DFT results

HSE06 + SOC gives free holes in triclinic PdAu2F6 (space group P-1, no. 2) (remark: The holes are so heavy that they may hop rather than move in bands, which the calculation assumes) a thermopower at room temperature for a doping level of 1e+18 cm⁻³ of 738 uV/K, a thermopower at room temperature for a doping level of 1e+19 cm⁻³ of 540 uV/K, a thermopower at room temperature for a doping level of 1e+20 cm⁻³ of 345 uV/K and a thermopower at room temperature for a doping level of 1e+21 cm⁻³ of 170 uV/K.
HSE06 + SOC gives n-type conduction in tetragonal Ag3AsSe4 (space group I-42m, no. 121) a thermopower at room temperature for a doping level of 1e+18 cm⁻³ of -199 uV/K, a thermopower at room temperature for a doping level of 1e+19 cm⁻³ of -65 uV/K and a thermopower at room temperature for a doping level of 1e+20 cm⁻³ of -52 uV/K.
HSE06 + SOC gives free holes in hexagonal ZnWN2 (space group P63/mmc, no. 194) a thermopower at room temperature for a doping level of 1e+18 cm⁻³ of 422 uV/K, a thermopower at room temperature for a doping level of 1e+19 cm⁻³ of 229 uV/K and a thermopower at room temperature for a doping level of 1e+20 cm⁻³ of 80 uV/K.
r2SCAN + SOC predicts that free holes in enargite-type Cu3SbS4 (remark: The undoped crystal's own electrons and holes change the coefficient by 10 μV/K or more up to 10²⁰ per cm³ at 300 K, up to 10²⁰ at 600 K and up to 10²¹ at 900 K, and the second set's often at heavier doping and lower temperature too. Those values, of which some even have their sign reversed, hang on the gap, and on giving electrons and holes the same relaxation time. r2SCAN usually makes a gap too narrow. HSE06 gives these bands a gap of 0.49 eV) has a thermopower at room temperature for a doping level of 1e+18 cm⁻³ of -85 uV/K, a thermopower at room temperature for a doping level of 1e+19 cm⁻³ of -25 uV/K, a thermopower at room temperature for a doping level of 1e+20 cm⁻³ of 160 uV/K and a thermopower at room temperature for a doping level of 1e+21 cm⁻³ of 67 uV/K.
r2SCAN + SOC predicts that n-type conduction in monoclinic ordered In0.125Ga0.875N (space group Cm, no. 8) has a thermopower at room temperature for a doping level of 1e+18 cm⁻³ of -265 uV/K, a thermopower at room temperature for a doping level of 1e+19 cm⁻³ of -101 uV/K and a thermopower at room temperature for a doping level of 1e+20 cm⁻³ of -27 uV/K.
r2SCAN + SOC predicts that free holes in tetragonal Zr2RuPtSb2 (space group I-42d, no. 122) (remark: The undoped crystal's own electrons and holes change the coefficient by 10 μV/K or more up to 10¹⁸ per cm³ at 900 K, and the second set's often at heavier doping and lower temperature too. Those values hang on the gap, and on giving electrons and holes the same relaxation time. HSE06 gives these bands a gap of 1.59 eV) has a thermopower at room temperature for a doping level of 1e+18 cm⁻³ of 548 uV/K, a thermopower at room temperature for a doping level of 1e+19 cm⁻³ of 354 uV/K, a thermopower at room temperature for a doping level of 1e+20 cm⁻³ of 193 uV/K and a thermopower at room temperature for a doping level of 1e+21 cm⁻³ of 107 uV/K.
r2SCAN + SOC predicts that n-type conduction in orthorhombic BaCl2·H2O (space group Pnma, no. 62) has a thermopower at room temperature for a doping level of 1e+18 cm⁻³ of -396 uV/K, a thermopower at room temperature for a doping level of 1e+19 cm⁻³ of -210 uV/K, a thermopower at room temperature for a doping level of 1e+20 cm⁻³ of -91 uV/K and a thermopower at room temperature for a doping level of 1e+21 cm⁻³ of -26 uV/K.
HSE06 + SOC predicts that free holes in monoclinic RbLiSO4 (lithium rubidium sulphate) (space group P21/c, no. 14) (remark: The holes are so heavy that they may hop rather than move in bands, which the calculation assumes) has a thermopower at room temperature for a doping level of 1e+18 cm⁻³ of 758 uV/K, a thermopower at room temperature for a doping level of 1e+19 cm⁻³ of 560 uV/K, a thermopower at room temperature for a doping level of 1e+20 cm⁻³ of 362 uV/K and a thermopower at room temperature for a doping level of 1e+21 cm⁻³ of 166 uV/K.
HSE06 + SOC gives n-type conduction in monoclinic Sr3Be2O5 (space group P21/c, no. 14) a thermopower at room temperature for a doping level of 1e+18 cm⁻³ of -387 uV/K, a thermopower at room temperature for a doping level of 1e+19 cm⁻³ of -198 uV/K and a thermopower at room temperature for a doping level of 1e+20 cm⁻³ of -61 uV/K.
r2SCAN + SOC predicts that free holes in orthorhombic potassium cyanide (space group Pmmn, no. 59) has a thermopower at room temperature for a doping level of 1e+18 cm⁻³ of 668 uV/K, a thermopower at room temperature for a doping level of 1e+19 cm⁻³ of 470 uV/K, a thermopower at room temperature for a doping level of 1e+20 cm⁻³ of 275 uV/K and a thermopower at room temperature for a doping level of 1e+21 cm⁻³ of 112 uV/K.
r2SCAN + SOC predicts that free holes in monoclinic Y(SeO4)F (space group C2/m, no. 12) (remark: The holes are so heavy that they may hop rather than move in bands, which the calculation assumes) has a thermopower at room temperature for a doping level of 1e+18 cm⁻³ of 794 uV/K, a thermopower at room temperature for a doping level of 1e+19 cm⁻³ of 596 uV/K, a thermopower at room temperature for a doping level of 1e+20 cm⁻³ of 397 uV/K and a thermopower at room temperature for a doping level of 1e+21 cm⁻³ of 195 uV/K.
HSE06 + SOC gives free holes in rhombohedral BaCO3 (barium carbonate) (space group R3m, no. 160) a thermopower at room temperature for a doping level of 1e+18 cm⁻³ of 642 uV/K, a thermopower at room temperature for a doping level of 1e+19 cm⁻³ of 445 uV/K, a thermopower at room temperature for a doping level of 1e+20 cm⁻³ of 252 uV/K and a thermopower at room temperature for a doping level of 1e+21 cm⁻³ of 95 uV/K.
HSE06 + SOC predicts that holes in AlB2-type MgB2 (space group P6/mmm) has a thermopower at room temperature for a doping level of 1e+18 cm⁻³ of 3 uV/K, a thermopower at room temperature for a doping level of 1e+19 cm⁻³ of 3 uV/K, a thermopower at room temperature for a doping level of 1e+20 cm⁻³ of 3 uV/K and a thermopower at room temperature for a doping level of 1e+21 cm⁻³ of 3 uV/K.
HSE06 + SOC gives holes in C12H22CaO14 (space group C2) a thermopower at room temperature for a doping level of 1e+18 cm⁻³ of 690 uV/K, a thermopower at room temperature for a doping level of 1e+19 cm⁻³ of 491 uV/K, a thermopower at room temperature for a doping level of 1e+20 cm⁻³ of 291 uV/K and a thermopower at room temperature for a doping level of 1e+21 cm⁻³ of 84 uV/K.
HSE06 + SOC predicts that n-type conduction in orthorhombic Mg3Se2S (space group Immm, no. 71) has a thermopower at room temperature for a doping level of 1e+18 cm⁻³ of -437 uV/K, a thermopower at room temperature for a doping level of 1e+19 cm⁻³ of -244 uV/K, a thermopower at room temperature for a doping level of 1e+20 cm⁻³ of -87 uV/K and a thermopower at room temperature for a doping level of 1e+21 cm⁻³ of -21 uV/K.
r2SCAN + SOC gives n-type conduction in orthorhombic BaCaZnTe3 (space group Cmcm, no. 63) a thermopower at room temperature for a doping level of 1e+18 cm⁻³ of -392 uV/K, a thermopower at room temperature for a doping level of 1e+19 cm⁻³ of -203 uV/K and a thermopower at room temperature for a doping level of 1e+20 cm⁻³ of -66 uV/K.